Calculated properties

At the DFT-PBE level, a (11-20)-oriented AlGaN2 surface in P3m1, trigonal (9.5 Å film) shows a surface energy γ of 1.9 J/m2.

According to DFT-PBE, a (0 1 0)-oriented surface of lanthanum yttrium oxide (LaYO3) in P2_1/m, monoclinic (3.8 Å film) has a surface energy γ of 0.9 J/m2.

At the DFT-PBE level, a (1 0 0)-oriented FeB-type hafnium monosilicide surface in Pnma, orthorhombic (10.3 Å film) shows a surface energy γ of 2.4 J/m2.

At the DFT-PBE level, a (11-20)-oriented AlGaNAs surface in R3m, rhombohedral (7.1 Å film) shows a surface energy γ of 0.1 J/m2.

According to PET-OMat-S (machine-learned potential), a (1 0 0)-oriented BiInCuZr surface in P4/nmm, tetragonal (4.2 Å film) has a surface energy γ of 0.6 J/m2.

According to PET-OMat-S (machine-learned potential), a (1 0 0)-oriented MoWNbSi6 surface in Fmm2, orthorhombic (4.6 Å film) has a surface energy γ of 1.9 J/m2.

At the DFT-PBE level, a (0 0 1)-oriented γ-TaNO surface (6.4 Å film) shows a surface energy γ of 1.1 J/m2.

According to DFT (LDA), the (111) surface of vacancy-ordered double perovskite Rb2TeCl6 in Fm-3m (6.1 Å film) (remark: doubtful: it includes the strain energy of another functional's geometry) has a surface energy γ of 0.1 J/m2.

At the PET-OMat-S (machine-learned potential) level, a (0 1 0)-oriented Ga3PAs2 surface in Imm2, orthorhombic (5.9 Å film) shows a surface energy γ of 0.6 J/m2.

At the PBE+rVV10L level, the (001) surface of rock-salt ZrN in Fm-3m (11.4 Å film) (remark: doubtful: it includes the strain energy of another functional's geometry) shows a surface energy γ of 1.7 J/m2.

At the DFT-PBE level, the (100) surface of VWN2 in Imm2 (8.5 Å film) shows a surface energy γ of 2.5 J/m2.

At the DFT (LDA) level, the (11-20) surface of ScInN2 in R-3m (4.9 Å film) (remark: doubtful: it includes the strain energy of another functional's geometry) shows a surface energy γ of 2.5 J/m2.